Computed values

Formula; Case; Theory; Remark; Result
alpha-cristobalite SiO2 (101) surface carrying 4.9 × 10¹⁴ single silanols/cm²; "band of the skeletal bend at C bonded to O and Ru (mixed with the skeletal bend at Ru bonded to two C and three O; the higher in wavenumber of 2 such; 2 modes per cell) at the reacting site after the step O-Ru(C5H5)(CO)2* + H2O → O-Ru(OH)(CO)2* + CpH (earlier: RuCpEt(CO)2 binds at O-H and loses Et as C2H6), 1.6 nm² cell"; r²SCAN+rVV10; "such values missed their lab check in r2SCAN+rVV10; the product may have lower forms"; "harmonic wavenumber (intensity-weighted mean) 554 cm-1; harmonic wavenumber with D in place of H 553 cm-1"
ferroelectric orthorhombic hafnium(IV) oxide; complex formed by interstitial H and substitutional C on the O site, charge +1, at a 3-fold site of O, C1 symmetry, local vibrational mode: the 2nd highest of 4, a bend or wag of H across its bond to C; HSE06 at r²SCAN's lattice; -; harmonic wavenumber 1260 cm-1
bare W(110) surface; band of the antisymmetric W-C stretch of C bonded to O and three W (one mode per cell) at the reacting site after the step Ru(dmbd)(CO)3 → Ru(dmbd)(CO)2* + CO* (dmbd = 2,3-dimethylbutadiene), 1.1 nm² cell; r²SCAN+rVV10; "such values missed their lab check in r2SCAN+rVV10; the product may have lower forms"; "harmonic wavenumber 430 cm-1; harmonic wavenumber with D in place of H 432 cm-1"
bare Mo(110) surface; band of the wag of CH2 bonded to C and three Mo (one mode per cell) at the reacting site before the step Et* + H* → C2H6 (earlier: C2H6 dissociates at a bond to H), 1.1 nm² cell; r²SCAN+rVV10; such values missed their lab check in r2SCAN+rVV10; "harmonic wavenumber 1197 cm-1; harmonic wavenumber with D in place of H 942 cm-1"
β-Si3N4(0001) with 6.0 NH2 and 6.0 NH per nm²; band of the Si-N stretch of NH bonded to Hf and Si (one mode per cell) at the reacting site before the step N-Hf(NH2)(NEtMe)2* + NH3 → N-Hf(NH2)2(NEtMe)* + HNEtMe (earlier: Hf(NEtMe)4 binds at N-H and loses NEtMe as HNEtMe, then NH3 replaces the grafted group's NEtMe with NH2, releasing HNEtMe), 1.5 nm² cell; r²SCAN+rVV10; such values missed their lab check in r2SCAN+rVV10; harmonic wavenumber 888 cm-1
bare Ru(0001) surface; "gain peak (mostly the C-O stretch of CO bonded to W; the higher in wavenumber of 2 such) in the infrared difference spectrum (after less before, reacting groups only, field normal to the surface, 20 cm-1 line width) of the step W(CO)6 → W(CO)5* + CO*, 1.0 nm² cell"; r²SCAN+rVV10; "such values missed their lab check in r2SCAN+rVV10; the product may have lower forms"; harmonic wavenumber 2106 cm-1
amorphous InGaZnO4 with 6.9 OH per nm²; "band of the Hf-Cl stretch of Cl bonded to Hf (the lower in wavenumber of 2 such; one mode per cell) at the reacting site before the step O-H* + O-HfCl3* → (O)2HfCl2* + HCl (earlier: HfCl4 binds at O-H and loses Cl as HCl), 1.2 nm² cell"; GGA-PBEsol; "such values missed their lab check in r2SCAN+rVV10; one small patch, and a learned potential made the glass; less sure, as it couples to atoms that were held"; harmonic wavenumber 304 cm-1
(2×1)-reconstructed Si(001) with all other surface sites left bare; band of the Si-Cl stretch of Cl bonded to Si (one mode per cell) at the reacting site before the step Cl* + H* → HCl(g) (at neighbouring atoms of two dimers in one row (Si-Cl and Ge-H)), 2.4 nm² cell; GGA-PBEsol; -; harmonic wavenumber 500 cm-1